{"compound": "Ga3AlP4", "space_group": "P-43m", "system": "interstitial Li, an ordered alloy, in the growth that favours it most, with chemical potentials relative to the elements of -0.9 eV for Li", "method": "r²SCAN with HSE06 band edges + a hydrogenic model with r²SCAN's band mass", "remark": "a lower state may be missing; not checked against measurements", "E_form at the VBM (q = 0) [eV]": 1.71}
{"compound": "wurtzite beryllium oxide", "system": "rhenium at the beryllium position (ReBe), chemical potentials referenced to the elemental phases", "method": "hybrid DFT (HSE06)", "remark": "a hybrid suits this metal reservoir poorly; not checked against measurements", "E_form at the VBM (q = 0) [eV]": 11.45, "E_form at the VBM (q = -1) [eV]": 17.91, "E_form at the VBM (q = -3) [eV]": 33.39, "E_form at the VBM (q = -4) [eV]": 41.90}